{"formula": "monoclinic Sr₅Fe₃F₁₉", "sg": "Cc, No. 9", "xc": "r²SCAN+U", "net magnetization [μB/atom]": 0.0}
{"formula": "monoclinic Y₄CoPt", "sg": "C2/c, No. 15", "xc": "r2SCAN", "net magnetization [μB/atom]": 0.0}
{"formula": "monoclinic Ca₂NiVO₆", "sg": "P2₁/m, No. 11", "xc": "r²SCAN+U", "net magnetization [μB/atom]": 0.1}
{"formula": "rhombohedral PuHBr₂", "sg": "R3m, No. 160", "xc": "r²SCAN+rVV10", "net magnetization [μB/atom]": 0.0}